Calculated properties

r2SCAN+rVV10 predicts that the reaction O-[C4H12NSi]* + Ta(NMe2)5 → O-Ta(NMe2)4* + [C4H12NSi]NMe2 (Ta(NMe2)5 = pentakis(dimethylamido)tantalum) at a full inhibitor layer of bis(dimethylamino)dimethylsilane (bound by SiMe2(NMe2)2 + H* → SiC4H12N* + C2H7N; 2.1 per nm²) on amorphous SiO2 with 4.1 OH per nm² (1.45 nm² cell) (remark: an unconfirmed saddle; one patch of a glass that a learned potential made; the slab has a lower form) has a d$_{TS}$(Si–N), reacting atoms of 2.60 Å, a d$_{TS}$(Ta–O), reacting atoms of 3.68 Å, a d$_{TS}$(Si–O), reacting atoms of 1.85 Å and a d$_{TS}$(Ta–N), reacting atoms of 2.23 Å.